First-principles data

At the r²SCAN+rVV10 level, the band of the Si-C stretch of CH2 bonded to C and Si (mixed with the symmetric Si-O stretch of O bonded to two Si; skeletal bend at Si bonded to C, two Cl and O; one mode per cell) at the reacting site after the step O-H* + Si(nPr)Cl3 → O-Si(nPr)Cl2* + HCl on SiO2(101) (α-cristobalite, 4.9 single silanols/nm²) (1.6 nm² cell) (remark: not checked against measurements; the product may have lower forms) shows an infrared intensity (per cell, field normal to the surface) of 0.0 km/mol.
According to DFT-PBEsol, the band of the bend of OH bonded to three Al (the 2nd highest in wavenumber of 4 such; one mode per cell) at the reacting site after the step O-H* + SiMe3(NMe2) → O-SiMe3* + HNMe2 on OH-terminated α-Al2O3(1-102) with 4.1 terminal OH nm⁻² and 4.1 bridging OH nm⁻² (1.2 nm² cell) (remark: not checked against measurements; the product may have lower forms; rough, from few k-points) has an infrared intensity (per cell, summed over both in-plane directions) of 230 km/mol.
At the rev-vdW-DF2 level, the band of the bend of OH bonded to two Zn (the lower in wavenumber of 2 such; 2 modes per cell) at the reacting site after the step O-MoO2Cl* + H2O → O-MoO2(OH)* + HCl (earlier: MoO2Cl2 binds at O-H and loses Cl as HCl) on a-InGaZnO4 (6.9 OH/nm²) (1.2 nm² cell) (remark: not checked against measurements; one small patch, and a learned potential made the glass; the product may have lower forms) shows an infrared intensity (per cell, field normal to the surface) of 25 km/mol.
At the r²SCAN+rVV10 level, the band of the antisymmetric Co-O stretch of O bonded to three Co (2 modes per cell) at the reacting site after the step MoO2Cl2 → MoOCl2* + O* on clean Co(0001) (0.8 nm² cell) (remark: not checked against measurements; the product may have lower forms) shows an infrared intensity (per cell, field normal to the surface) of 0.0 km/mol.
At the DFT-PBEsol level, the band of the umbrella of SiH3 bonded to Si (one mode per cell) at the reacting site after the step SiH4(g) → SiH3* + H* (at the two atoms of one dimer (bare Si and bare Si)) on clean Si0.5Ge0.5(001)-2×1 (2.5 nm² cell) (remark: not checked against measurements; the product may have lower forms) shows an infrared intensity (per cell, field normal to the surface) of 110 km/mol.
According to rev-vdW-DF2, the band of the torsion of CH3 bonded to three Ru (one mode per cell) at the reacting site after the step OMe* → O* + CH3* (earlier: OMe is adsorbed alone) on bare Ru(0001) (1.0 nm² cell) (remark: not checked against measurements; the product may have lower forms) has an infrared intensity (per cell, field normal to the surface) of 0.0 km/mol.
According to rev-vdW-DF2, the band of the symmetric S-H stretch of hydrogen-bonded SH2 bonded to Zn (one mode per cell) at the reacting site after the step S-H* + MoO2Cl2 → S-MoO2Cl* + HCl on H2S-covered zinc-blende ZnS(110) (one molecule per topmost Zn, degree of dissociation into SH and H equal to 1/3) (1.2 nm² cell) (remark: not checked against measurements; the product may have lower forms) has an infrared intensity (per cell, field normal to the surface) of 7.1 km/mol.
At the DFT-PBEsol level, the band of the antisymmetric N-H stretch of hydrogen-bonded NH2 bonded to Si (one mode per cell) at the reacting site before the step N-H* + Hf(NMe2)4 → N-Hf(NMe2)3* + HNMe2 on Si3N4 (amorphous, surface NH2: 4.3 nm⁻², surface NH: 4.3 nm⁻²) (1.2 nm² cell) (remark: not checked against measurements; one small patch, and a learned potential made the glass) shows an infrared intensity (per cell, field normal to the surface) of 2.4 km/mol.
At the rev-vdW-DF2 level, the band of the Ge-H stretch of GeH bonded to three Ge (one mode per cell) at the reacting site after the step AsH3(g) → AsH2* + H* (at the two atoms of one dimer (bare Ge and bare Ge)) on bare Ge(001)-2×1 (2.6 nm² cell) (remark: not checked against measurements; the product may have lower forms) shows an infrared intensity (per cell, field normal to the surface) of 21 km/mol.
According to DFT-PBEsol, the band of the C-C stretch of C bonded to three C and Ru (mixed with the antisymmetric deformation of CH3 bonded to C; one mode per cell) at the reacting site after the step Ru(dmbd)(CO)3 → Ru(dmbd)(CO)2* + CO* (dmbd = 2,3-dimethylbutadiene) on clean Mo(110) (1.1 nm² cell) (remark: not checked against measurements; the product may have lower forms) has an infrared intensity (per cell, field normal to the surface) of 3.0 km/mol.
According to rev-vdW-DF2, the band of the symmetric Sn-H stretch of SnH3 bonded to Ge (one mode per cell) at the reacting site after the step SnH4(g) → SnH3* + H* (at neighbouring atoms of two dimers in one row (bare Ge and bare Ge)) on bare Si(001)-2×1 (2.4 nm² cell) (remark: not checked against measurements; the product may have lower forms) has an infrared intensity (per cell, field normal to the surface) of 24 km/mol.
At the r²SCAN+rVV10 level, the band of the rock of CH3 bonded to C (mixed with the twist of CH2 bonded to Al and C; wag of CH2 bonded to Al and C; the lower in wavenumber of 2 such; 4 modes per cell) at the reacting site after the step O-H* + AlEt3 → O-AlEt2* + C2H6 on hydroxylated monoclinic HfO2(-111), with 2.3 terminal OH and 2.3 bridging OH per nm² (1.3 nm² cell) (remark: not checked against measurements; the product may have lower forms) shows an infrared intensity (per cell, field normal to the surface) of 13 km/mol.